DFT results

crystal; space group; theory; result
Sc₂N; No. 164; SevenNet-l3i5 (machine-learned potential); "GH 50.48 GPa; Young's modulus E in the Hill approximation 131.3 GPa; C11 211.7 GPa; C12 99.61 GPa; C13 48.35 GPa; C33 183.9 GPa"
Ir4Pd2InGa5; I4/mmm; r²SCAN; "electronic DOS in a window of about ±0.4 eV centered on the Fermi energy 0.259 states/eV per atom; ω_max(Γ) of the simulation cell 223.6 cm-1; energy of mixing ΔE_mix (reference states: Ir₂PdGa₃ and Ir₂PdIn₃, both in space group P4/mmm) 30.33 meV/atom"